Simulation summary

* H interstitial defect in a-In-Ga-Sn-Zn-O (In:Ga:Sn:Zn = 2:1:1:2 at.), sample size 18 (sites that can act as electron traps), Fermi level at EC: r2SCAN (remark: a learned potential made the glass; not checked against measurements) fraction of sites with stable charge state +1 100 %
* an O vacancy holding one H in amorphous SnO2, 12 sampled sites that can trap electrons, Fermi level at the conduction band minimum: DD-PBE0 (remark: a learned potential made the glass; not checked against measurements) fraction of sites with stable charge state +1 100 %